formula & case & theory & remark & minimum O(molecule)–Ti(surface) distance [Å] & height of the precursor Ru atom above the topmost heavy atom of the undisturbed layer [Å] & q_Bader of the adsorbed molecule [e] \\
\hline
pristine TiN(100) & tricarbonyl(trimethylenemethane)ruthenium adsorbed on a full inhibitor layer of trimethoxy(phenyl)silane (bound by SiPh(OMe)3 → SiC8H11O2* + CH3O*; 1.1 per nm²), 1.78 nm² cell & r2SCAN+rVV10 & the adsorbed precursor has a lower state, perhaps behind a barrier & 2.34 & 0.3 & -0.35 \\